Calculated properties

fluorinated MgO(111), with 13.1 bridging F per nm², recoil ejection of O from the surface, kick along the outward normal to the O atom, which has 6 O-Mg bonds to the surface and lies 2.18 Å below the highest atom, 0.91 nm² cell at 0 K by DFT (r2SCAN) -> mean O–Mg anchoring bond length, pre-kick 2.10 Å, Bader effective charge of the struck oxygen atom before momentum transfer -1.66 e, mean partial charge from Bader analysis on the magnesium attached to it before momentum transfer 1.67 e